Simulation summary

Compound; Symmetry; Case; observed; Method; Result
Ag2 Ca1 Pb1 S1 Se3; P1; at 1 GPa; -; DFT (PBEsol); density of states within about 0.2 eV of the Fermi level 0.482 states/eV per atom
AgCuIn4; C2/m; -; -; mBEEF; density of states within about 0.2 eV of the Fermi level 0.357 states/eV per atom
Cu1 Pt2 Zr1; I4/mmm; -; -; MS2; "density of states within about 0.2 eV of the Fermi level 0.394 states/eV per atom; mean Fermi velocity 5.535 10⁵ m/s"
Al1 Cu1 Pt2; P4/mmm; -; -; TM; "density of states within about 0.2 eV of the Fermi level 0.187 states/eV per atom; mean Fermi velocity 6.090 10⁵ m/s"
Co1 Ni7; I4/mmm; -; -; DFT (PBEsol); "density of states within about 0.2 eV of the Fermi level 1.454 states/eV per atom; spin polarisation near the Fermi level -77.81 %; largest spin moment on one atom 1.720 μB; magnetocrystalline anisotropy per volume (positive for an easy axis) -0.102 MJ/m³; orbital moment of the most magnetic element 0.084 μB"
P; Pm-3m; at 5 GPa; -; r2SCAN meta-GGA; "density of states within about 0.2 eV of the Fermi level 0.278 states/eV per atom; mean Fermi velocity 16.84 10⁵ m/s"
Co1 Fe3 Pt2; C2/m; -; -; AM05+SOC; "density of states within about 0.2 eV of the Fermi level 0.961 states/eV per atom; largest spin moment on one atom 2.694 μB; largest orbital moment on one atom, in size 0.078 μB"
ZrSi2; P6222; -; ZrSi2 (orthorhombic, Cmcm): Young's modulus 234.8 GPa; r2SCAN meta-GGA; "density of states within about 0.2 eV of the Fermi level 0.403 states/eV per atom; shear modulus (Hill average) 104.8 GPa; Young's modulus (Hill average) 250.0 GPa; elastic constant C11 274.6 GPa; elastic constant C12 61.53 GPa; elastic constant C13 47.52 GPa"
Co4CuAl3; R-3m; on the lattice of Rh4CuAl3; -; TASK; density of states within about 0.2 eV of the Fermi level 0.654 states/eV per atom
Cd1 Pb1 Sn1 Te3; P3m1; +2.4% biaxial strain in the (0001) plane; -; DFT (PBEsol); "density of states within about 0.2 eV of the Fermi level 0.056 states/eV per atom; energy relative to the unstrained cell 6.358 meV/atom; mean in-plane stress, positive in tension 1.380 GPa"
As1 C1 Sc3; Cmcm; -; -; BEEF-vdW; density of states within about 0.2 eV of the Fermi level 0.832 states/eV per atom
Cr5 Fe3; Cmmm; -; -; DFT-LDA; "density of states within about 0.2 eV of the Fermi level 1.036 states/eV per atom; largest spin moment on one atom 0.000 μB"